First-principles data

We ran PBEsol on the band of the symmetric Mo-Cl stretch of Cl bonded to Mo (mixed with the skeletal bend at Mo bonded to two Cl and three O; torsion of OH bonded to Si; one mode per cell) at the reacting site after the step O-MoOCl3* + H2O → O-MoOCl2(OH)* + HCl (earlier: MoOCl4 binds at O-H and loses Cl as HCl) on α-cristobalite SiO2(101) with 4.9 single silanols per nm² (1.6 nm² cell) (remark: not checked against measurements; the product may have lower forms; less sure, as it couples to atoms that were held) and found that its infrared intensity (per cell, field normal to the surface) is 1.7 km/mol.